Simulation summary

Task: estimate the r²SCAN result for K3AgMg2F9 (space group C2/m).
Answer: effective mass of electrons 19.00 m_e

Q: What does r²SCAN give for PtTl2 (space group I4/mcm)?
A: The platinum 5d occupation number per atom is 9.0, the centre of gravity of the occupied Pt 5d states with respect to the Fermi energy is -3.00 eV, the thallium 6s occupation number per atom is 1.4, the centre of gravity of the occupied Tl 6s states with respect to the Fermi energy is -6.15 eV, the thallium 6p occupation number per atom is 1.6 and the centre of gravity of the occupied Tl 6p states with respect to the Fermi energy is -3.99 eV.

Task: estimate the r²SCAN+U+rVV10 result for Cs2MgCrBr6 (space group C2/m).
Answer: saturation magnetization 0.15 T

Task: estimate the HSE06 result for K2BaOsO4 (space group I-4m2).
Answer: calculated lowest direct bandgap 1.67 eV

Task: estimate the r²SCAN shifted to the HSE06 gap with spin–orbit coupling result for SrCaBiI (space group R-3m).
Answer: refractive index at 589 nm (E ⊥ c) 3.02 and c-axis refractive index at 589 nm 2.80

Task: estimate the r²SCAN+U result for ZrVO4 (space group I41/a).
Answer: V NQCC (absolute value) 2.92 MHz, max. NQR freq. (V) 0.625 MHz, principal EFG component V_zz at the O site -3.13 ×10²¹ V/m², η of the EFG at O 0.95, O NQCC (absolute value) 1.94 MHz and max. NQR freq. (O) 0.516 MHz

Task: estimate the r²SCAN+U result for KCrO2 (space group P63/mmc).
Answer: average Bader charge of K 0.81 e, average Bader charge of Cr 1.82 e and average Bader charge of O -1.32 e

Q: What does r²SCAN+rVV10 give for CsNpBr6 (space group R-3m)?
A: The magnetic moment is 0.00 Bohr magnetons per atom.

Q: What does r²SCAN+U+rVV10 give for VF4 (space group Pmna)?
A: The mean combined spin moment of each V atom and the polarization it induces is 1 μB.

Task: estimate the r²SCAN result for TiNbB4 (space group P6/mmm).
Answer: Drude plasma frequency 6.82 eV, √⟨v_F²⟩ 8.23 ×10⁵ m/s, ρ·λ 8.90 ×10⁻¹⁶ Ω m², minimum plasma frequency 6.76 eV, maximum plasma frequency 6.84 eV and product of resistivity and electron mean free path along the most favourable axis 8.79 ×10⁻¹⁶ Ω m²

Task: estimate the r²SCAN result for Bi4O3(BO3)2 (space group P21/c).
Answer: effective hole mass along a direction tilted 6° from the normal to the b–c plane 4.1 m_e, effective hole mass along a direction tilted 6° from the c axis 5.5 m_e and m*_h,b 8.6 m_e

Q: What does r²SCAN+rVV10 give for BaLaAsO (space group Pmc21)?
A: The effective hole mass parallel to a is 0.16 m_e and the effective hole mass along the crystallographic c axis is 0.57 m_e.

Task: estimate the r²SCAN+rVV10 result for Rb3K2AuP2 (space group R-3m).
Answer: E_form -0.48 eV/atom

Q: What does r²SCAN+rVV10 give for LaTh4Se5 (space group C2/m)?
A: The selenium 4p occupation number per atom is 4.2 and the centre of gravity of the occupied Se 4p states with respect to the Fermi energy is -5.01 eV.

Task: estimate the r²SCAN with spin–orbit coupling result for Zr3Co2Zn3 (space group P-62m).
Answer: orbital contribution to the Co magnetic moment with spins oriented along the c axis 0.030 μB and μ_orb of Co (spins ∥ a) 0.040 μB

Q: What does r²SCAN give for Au2Zn4Sn (space group P42/mnm)?
A: The Drude plasma frequency is 5.65 eV, the √⟨v_F²⟩ is 8.32 ×10⁵ m/s, the ρ·λ is 13.9 ×10⁻¹⁶ Ω m², the minimum plasma frequency is 5.54 eV, the maximum plasma frequency is 5.87 eV and the product of resistivity and electron mean free path along the most favourable axis is 12.9 ×10⁻¹⁶ Ω m².

Q: What does r²SCAN give for Mg2VN3 (space group Cmc21)?
A: The stiffness matrix element C44 is 79.5 GPa, the stiffness matrix element C55 is 79.5 GPa and the stiffness matrix element C66 is 57.7 GPa.

Experiment gives ZnO (P63mc) an electron mass of 0.28 m_e (density-of-states).
Task: estimate the r²SCAN result for ZnO (space group P3m1).
Answer: effective mass of electrons 0.20 m_e

Q: What does r²SCAN give for Sc4FeRh (space group C2/c)?
A: The d ln M/d ln V is 1.36 and the bulk modulus B is 70.3 GPa.

Q: What does r²SCAN give for Hf3TiSi4 (space group Pm)?
A: The CIE 1976 lightness is 75, the colour parameter a* is 2, the b* coordinate in CIELAB colour space is 4 and the CIE 1976 a,b chroma is 4.

Task: estimate the r²SCAN result for SrNiIn (space group Pnma).
Answer: worst-axis resistivity scaling figure of merit ρ_0 × λ 33.3 ×10⁻¹⁶ Ω m²

Task: estimate the r²SCAN result for Mg5Ag2Ga12 (space group C2/m).
Answer: E_form -0.04 eV/atom

Task: estimate the r²SCAN result for Cu2FeGa (space group P4/mmm) (remark: metallic, and in good metals electrons carry most of the heat).
Answer: ratio of bulk modulus to shear modulus 2.24, longitudinal sound velocity 5.19 km/s, v_t 2.75 km/s, mean sound speed 3.07 km/s, T_Debye 397 K and minimum lattice thermal conductivity κ_min 1.1 W/(m·K)

Q: What does r²SCAN+rVV10 give for K2TbTmS4 (space group P2/m)?
A: The effective mass of electrons is 0.57 m_e.

Q: What does r²SCAN+rVV10 give for BI3 (space group P63/m)?
A: The average atomic basin volume of boron from Bader analysis is 10.8 Å^3 and the average atomic basin volume of iodine from Bader analysis is 47.0 Å^3.

Q: What does r²SCAN give for ScCrRu2C (space group P4/mmm)?
A: The Drude plasma frequency is 2.30 eV, the √⟨v_F²⟩ is 3.89 ×10⁵ m/s, the ρ·λ is 38.7 ×10⁻¹⁶ Ω m², the minimum plasma frequency is 2.22 eV, the maximum plasma frequency is 2.44 eV and the product of resistivity and electron mean free path along the most favourable axis is 34.9 ×10⁻¹⁶ Ω m².

Task: estimate the r²SCAN result for Y3HfGa12 (space group P4/mmm).
Answer: imaginary part of the interband dielectric function at 3 eV 15 and imaginary part of the interband dielectric function at 5 eV 7.2

Task: estimate the r²SCAN+rVV10 result for BaAs2 (space group Pc).
Answer: barium 5p occupation number per atom 6.0, Ba 5p-band center vs. VBM (occupied states) -13.56 eV, arsenic 4s occupation number per atom 1.7, As 4s-band center vs. VBM (occupied states) -10.51 eV, arsenic 4p occupation number per atom 3.9 and As 4p-band center vs. VBM (occupied states) -2.64 eV

Task: estimate the r²SCAN result for Ca2MgNi16 (space group R3m).
Answer: rigidity modulus 76.3 GPa, elastic modulus (E) 195 GPa, Poisson ratio 0.28, calculated density 7.24 g/cm^3, bulk modulus B 146 GPa and universal anisotropy index A^U 0.07

Task: estimate the r²SCAN result for Ca2Pd4Sn3 (space group Cmce).
Answer: principal EFG component V_zz at the Ca site 1.89 ×10²¹ V/m², η of the EFG at Ca 0.08, Ca NQCC (absolute value) 1.86 MHz and max. NQR freq. (Ca) 0.399 MHz

Q: What does r²SCAN give for HfTi3Al3 (space group P63/m)?
A: The imaginary part of the interband dielectric function at 3 eV is 18 and the imaginary part of the interband dielectric function at 5 eV is 6.9.

Q: What does r²SCAN give for CuTaO3F (space group P-1)?
A: The ratio of bulk modulus to shear modulus is 2.06, the longitudinal sound velocity is 4.78 km/s, the v_t is 2.59 km/s, the mean sound speed is 2.90 km/s, the T_Debye is 371 K and the minimum lattice thermal conductivity κ_min is 1.0 W/(m·K).